{"compound": "ZrO2 (amorphous)", "system": "one H2O molecule, deepest energy well in a single cell, centered 2.1 Å from the closest atom of the undisturbed matrix, with a closest contact of 1.40 Å between H and O", "method": "PBE0-D3(BJ) on r²SCAN+rVV10 geometries", "remark": "not checked against measurements; a learned potential made the glass; for the intact gas, which may also react with the glass", "dissolution energy (referenced to the free gas, negative if favorable) [eV]": -0.86}
{"compound": "porous organosilicate glass (SiCOH) with a CH3:Si ratio of 2:3 (Si27C18O45H54 model)", "system": "one CH4 molecule, at the minimum-energy site of one simulation cell, centre 2.91 Å from the closest atom of the guest-free glass, closest contact H···H = 2.51 Å", "method": "PBE0-D3(BJ) on r²SCAN+rVV10 geometries", "remark": "not checked against measurements; the glass is a bond-switching model", "dissolution energy (referenced to the free gas, negative if favorable) [eV]": -0.25}
{"compound": "interstitial Cu in amorphous Hf2Si2O5N2", "system": "total charge -1, EF halfway between the band edges, sample mean over cells with the metal at each cell's lowest-energy site", "method": "HSE06 on r²SCAN geometries", "remark": "not checked against measurements; a learned potential made the glass", "insertion energy relative to an isolated Cu atom [eV]": -0.51}
{"compound": "interstitial Ge in amorphous Al2O3", "system": "for q = 0, averaged over cells with only the lowest-energy site of each counted", "method": "r²SCAN+rVV10 on r²SCAN geometries", "remark": "not checked against measurements; a learned potential made the glass", "incorporation energy with respect to bulk Ge [eV]": 2.75, "insertion energy relative to an isolated Ge atom [eV]": -1.31}
{"compound": "H-free amorphous silicon oxycarbide with 9 at.% C (Si42C10O64 model)", "system": "one NH3 molecule, deepest energy well in a single cell, centered 2.19 Å from the closest atom of the undisturbed matrix, with a closest contact of 1.98 Å between N and Si", "method": "rev-vdW-DF2 on r²SCAN+rVV10 geometries", "remark": "not checked against measurements; the glass is a bond-switching model; for the intact gas, which may also react with the glass", "dissolution energy (referenced to the free gas, negative if favorable) [eV]": -0.81}
{"compound": "cubic TaC", "space_group": "Fm-3m, #225", "system": "interstitial Zn atom", "method": "PBEsol on r²SCAN geometries", "remark": "not checked against measurements", "E_sol(Zn) vs. bulk Zn [eV]": 8.14}
{"compound": "an extra Re atom in amorphous Ta36Si14N50", "system": "relaxed from the largest voids, mean over sites", "method": "PBEsol on r²SCAN geometries", "remark": "not checked against measurements; a learned potential made the glass; the glass settled further at some sites", "incorporation energy with respect to bulk Re [eV]": 0.69}
{"compound": "tetragonal Nb4N3", "space_group": "I4/mmm, #139", "system": "Nb-site Al, energetically preferred site among the inequivalent ones", "method": "PBEsol on r²SCAN geometries", "remark": "not checked against measurements", "dissolution energy of Al with elemental bulk Al and Nb as reference states [eV]": 0.96}